Computed values

rhombohedral Rb2AuH (space group R-3m, #166) (keeping the Cs2AuH lattice) was studied in DFT (LDA), where its calculated band gap equals 1.97 eV. Within PET-OMAD-S (machine-learned potential), monoclinic TaAl (space group P2_1/m, #11) (remark: without LO-TO splitting) is found to have a highest zone-center phonon frequency of 379 cm-1. Within WC, trigonal GaAl3N2P2 (space group P3m1, #156) (+4.5% isotropic strain within the (0001) plane) is found to have a calculated band gap of 0.00 eV. Within PET-OMAD-S+D3(BJ) (machine-learned potential), CdHg2ZnTe4 (space group Pm) is found to have a bulk modulus of 47 GPa. rhombohedral Cd2RuZn3 (space group R-3m, #166) was studied in DFT (r2SCAN), where its lattice constant a equals 5.104 Å, its lattice constant c equals 12.82 Å, its density equals 8.993 g/cm³, its mean distance to the nearest neighbour equals 2.692 Å and its mean distance from Cd to its 16 nearest neighbours equals 3.054 Å. trigonal MgZn5Te6 (space group P3m1, #156) was studied in GLLB-SC, where its hole mass (harmonic mean over directions) equals 0.282 m_e. Within HISS, rhombohedral In3Al2P3Sb2 (space group R3m, #160) (keeping the In3Al2As3Sb2 lattice) is found to have a calculated band gap of 0.35 eV. Within DFT (r2SCAN), tetragonal Sr2MnSnO6 (space group I4/m, #87) (+1.2% isotropic strain within the (001) plane) is found to have a net magnetic moment of 0.30 μB/atom. cubic LiAg2Si (space group Fm-3m, #225) (keeping the LiCu2Si lattice) was studied in WC, where its lowest optical phonon at the zone centre (negative if imaginary) equals 199.8 cm⁻¹. Within DFT (LDA), orthorhombic MgPtO3 (space group Cmcm, #63) (remark: without LO-TO splitting) is found to have a highest zone-center phonon frequency of 727 cm-1. Within WC, tetragonal HfPd6Zn (space group P4/mmm, #123) (+1.5% (001) biaxial strain, out-of-plane dimension fixed) is found to have a calculated band gap of 0.00 eV. tetragonal ZrAl2Ga (space group P4/mmm, #123) was studied in DFT (PBEsol), where its volume equals 16.7 Å³/atom. Sr4Al6O12Te sodalite was studied in DFT (PBEsol), where its lowest optical phonon at the zone centre (negative if imaginary) equals 51.93 cm⁻¹. Within hybrid DFT (HSE06), trigonal NbVN (space group P31m, #157) (remark: doubtful: it includes the strain energy of another functional's geometry) is found to have a formation energy of -1.01 eV/atom. SrMgAl3 (space group I-4m2) was studied in DFT (PBEsol) (remark: without LO-TO splitting), where its highest zone-center phonon frequency equals 355 cm-1. Within DFT (PBEsol), monoclinic CSi7 (space group Pm, #6) is found to have a density of states within about 0.2 eV of the Fermi level of 0.090 states/eV per atom. Within DFT (PBEsol), monoclinic Be4Si3CN8 (space group C2, #5) (-3.6% axial strain in the [001] direction) is found to have a volume of 7.9 Å³/atom. Within r²SCAN0, monoclinic Cs2LaBiS4 (space group P2/m, #10) (keeping the Rb2LaBiS4 lattice) is found to have a calculated band gap of 3.29 eV. Within DFT (PBEsol), tetragonal Y2PdN2 (space group I4/mmm, #139) is found to have a density of states within about 0.2 eV of the Fermi level of 0.071 states/eV per atom, a shear modulus (Hill average) of 88.57 GPa, a Young's modulus (Hill average) of 223.3 GPa, an elastic constant C11 of 293.5 GPa, an elastic constant C12 of 89.55 GPa and an elastic constant C13 of 71.23 GPa. Within hybrid DFT (HSE06), Ga2Al2N3P (space group P3m1) (+0.8% biaxial strain in the (0001) plane) (remark: without LO-TO splitting) is found to have a highest zone-center phonon frequency of 753 cm-1. Within PET-OMAD-S (machine-learned potential), trigonal Ti4CP2N (space group P-3m1, #164) is found to have a lowest optical phonon at the zone centre (negative if imaginary) of 165.1 cm⁻¹. tetragonal Ba2Lu2O5 (space group P4/mmm, #123) (under 8 GPa) was studied in DFT (r2SCAN), where its change in volume equals -6.668 %. trigonal InAl3B2Sb6 (space group P3m1, #156) was studied in PET-OMat-S (machine-learned potential) (remark: without LO-TO splitting), where its highest zone-center phonon frequency equals 528 cm-1. orthorhombic Sr2IrPtIn4 (space group Amm2, #38) was studied in DFT (r2SCAN), where its formation energy equals -0.67 eV/atom.